With r²SCAN, we obtain for a Si_{N} center in wurtzite indium nitride a local magnetic moment on the Si atom in charge state +4, within its PAW sphere of 0.05 μB.